DFT results

Within r2SCAN+U+rVV10, triclinic Ag$_{2}$CrCl$_{6}$ (space group P$\bar{1}$, no. 2) is found to have a plasma frequency of 0.41 eV, a rms Fermi velocity of 0.93 ×10⁵ m/s, a resistivity times mean free path of 312 ×10⁻¹⁶ Ω m², a lowest plasma frequency of 0.16 eV, a highest plasma frequency of 0.63 eV and a resistivity times mean free path along best axis of 145 ×10⁻¹⁶ Ω m².
Within DFT (r2SCAN), hexagonal Mg$_{7}$Ga$_{4}$ (space group P$\bar{6}$m2, no. 187) is found to have a formation energy of -0.14 eV/atom.
Within DFT (r2SCAN), hexagonal Co$_{2}$Ta$_{9}$S$_{6}$ (space group P$\bar{6}$2m, no. 189) is found to have a mean Bader basin volume (Co) of 15.1 Å³, a mean Bader basin volume (Ta) of 14.7 Å³ and a mean Bader basin volume (S) of 22.1 Å³.
NaLi3Ni4F12 (space group Im-3) was studied in r2SCAN+U, where its nearest neighbours (Li–F) equals 1.95 Å, its nearest neighbours (Ni–F) equals 2.00 Å and its nearest neighbours (Na–F) equals 2.67 Å.
Within DFT (r2SCAN), RaGdCuS3 (space group Cmcm) is found to have an electrons per atom (filled shells, Gd 5d) of 1.9, an electrons per atom (filled shells, Gd 4f) of 7.1, a band centre from the valence band top (filled shells, Gd 4f) of -4.56 eV, an electrons per atom (filled shells, Cu 3d) of 9.7, a band centre from the valence band top (filled shells, Cu 3d) of -1.64 eV and an electrons per atom (filled shells, S 3p) of 5.0.
tetragonal RhPtCu$_{6}$ (space group P4/mmm, no. 123) was studied in DFT (r2SCAN), where its plasma frequency equals 5.49 eV, its rms Fermi velocity equals 4.58 ×10⁵ m/s and its resistivity times mean free path equals 8.51 ×10⁻¹⁶ Ω m².
Within DFT (r2SCAN), CrFeB2 (space group Pmc21) is found to have a site moments (Cr) of 1.53 μB and a site moments (Fe) of 2.10 μB.
tetragonal Tl$_{2}$SrCl$_{4}$ (space group P4$_{1}$22, no. 91) was studied in r2SCAN+rVV10, where its volume equals 32.2 Å³/atom.
monoclinic Y$_{6}$SbSe$_{5}$ (space group C2/m, no. 12) was studied in r2SCAN+rVV10, where its band centre from the Fermi level (filled shells, Se 4p) equals -5.23 eV.
Within DFT (r2SCAN), SrCu3Si (space group P4/nmm) is found to have a field gradient Vzz (Sr) of 0.96 ×10²¹ V/m², a field gradient's asymmetry (Sr) of 0.00, a quadrupole coupling size (Sr) of 7.04 MHz, a highest NQR line (Sr) of 1.17 MHz, a field gradient Vzz (Si) of 1.24 ×10²¹ V/m² and a field gradient's asymmetry (Si) of 0.00.
Within r2SCAN+rVV10 shifted to the HSE06 gap, chalcopyrite LiGaTe$_{2}$ is found to have a refractive index at 589 nm (across c) of 2.86 and a refractive index at 589 nm (along c) of 2.93.
PdAu6Zn (space group I4/mmm) was studied in DFT (r2SCAN), where its unscreened plasma energy of free electrons equals 7.32 eV, its least unscreened plasma energy over polarisations equals 7.06 eV, its plasmonic quality −ε1/ε2 at 633 nm equals 0.68, its sunlight absorbed by an opaque piece equals 28 %, its daylight through a 10 nm film equals 36 % and its width of hyperbolic range equals 0.00 eV.